VNb3S4Se4 (P-3m1) by LDA => net moment 0.03 μB per atom
vanadium iron carbide (VFeC) (P3m1, No. 156) by PBEsol => net moment 0.28 μB per atom
mercury iron oxide (HgFe₅O₈) (I4̄m2, No. 119) by PBE+U => net moment 0.29 μB per atom
potassium cobalt fluoride (K₃CoF₆) (Fm3̄m, No. 225), +1.5% biaxial strain in the (001) plane by PBEsol => net moment 0.40 μB per atom
CuRh2O4 (Fd-3m), +1% biaxial strain in the (001) plane by revPBE => net moment 0.00 μB per atom
Li2Eu (Fd-3m) by r2SCAN => net moment 2.67 μB per atom
EuCO₃ (R3m, No. 160) by HSE06 => net moment 1.40 μB per atom
Co-Cu-Al compound CoCu₃Al₅ (P2/m, No. 10), at 6 GPa by r2SCAN => net moment 0.16 μB per atom